| formula | symmetry | method | result |
|---|---|---|---|
| FeNi | No. 12 | r²SCAN | real part of the dielectric constant at a wavelength of 633 nm -7.9; ε″(633 nm) 23 |
| Pd₈Se | No. 139 | r²SCAN | reflectivity (450 nm) 64 %; reflectivity (550 nm) 69 %; reflectivity (633 nm) 73 %; reflectivity (650 nm) 74 % |
| Mg₂Pt₅Si | No. 55 | r²SCAN | plasma frequency ωp 2.96 eV; square root of the mean-square Fermi velocity 6.14 ×10⁵ m/s; figure of merit ρ0λ 35.9 ×10⁻¹⁶ Ω m²; plasma frequency along the direction where it is lowest 2.67 eV; maximum plasma frequency 3.33 eV; ρ × λ (best axis) 29.4 ×10⁻¹⁶ Ω m² |
| Pd3CuIn2 | P4/mmm | r²SCAN | calculated band gap 0.00 eV |
| Ca3Cu4Ga2 | C2/m | r²SCAN | wavelength of the reflectance dip 670 nm; reflectance at the local minimum of the reflection spectrum 62 % |
| Ce₄NpO₁₀ | No. 139 | r²SCAN | electron effective mass mn* (density of states) 21 m0; effective density of states at the conduction band edge at 300 K 2.4e+21 cm^-3; energy separation to the next conduction band of the same spin 0.00 eV; energy distance to the bottom of the conduction band of opposite spin 0.02 eV; valence-band hole effective mass 6.4 m0; hole density-of-states effective mass 3.4 m0 |
| FrHgPuSe3 | Cmcm | HSE06 | calculated smallest direct band-gap energy Eg,dir 1.73 eV |
| GdIrCu | No. 74 | r²SCAN | interband imaginary permittivity ε″ at 0.5 eV 48; interband imaginary permittivity ε″ at 0.75 eV 48; interband imaginary permittivity ε″ at 1 eV 42; interband imaginary permittivity ε″ at 1.25 eV 36; interband imaginary permittivity ε″ at 1.5 eV 30; interband imaginary permittivity ε″ at 2 eV 25 |
| CaNi₉Zn₂ | No. 127 | r²SCAN | formation enthalpy -0.12 eV/atom |
| Sr4Sb2N | I4/mmm | r2SCAN+rVV10 | volume scaling exponent of the magnetic moment -4.14; B 43.2 GPa |
| C₁₈H₂₂CuN₄O₈S₂ | No. 2 | r2SCAN+rVV10 | stiffness coefficient c24 3.6 GPa; stiffness coefficient c25 -1.8 GPa; stiffness coefficient c26 4.3 GPa; stiffness coefficient c34 -0.1 GPa; stiffness coefficient c35 -6.8 GPa; stiffness coefficient c36 5.1 GPa |
| C₁₆H₂₂N₈O | No. 5 | r2SCAN+rVV10 | mean Bader charge on carbon atoms 0.38 e; mean Bader charge on hydrogen atoms 0.18 e; mean Bader charge on oxygen atoms -1.31 e; mean Bader charge on nitrogen atoms -1.10 e |